Task: estimate the band alignment (HSE06, as a correction to r2SCAN+rVV10) result for a trigonal B2 Cd1 O6 Pb2(0001) slab (space group P-3, no. 147) (against: CdTe).
Answer: barrier for electrons from CdTe by HSE06 at the most stable face 3 eV, barrier for holes from CdTe by HSE06 at the most stable face -0.28 eV and limiting barrier from CdTe by HSE06 -0.28 eV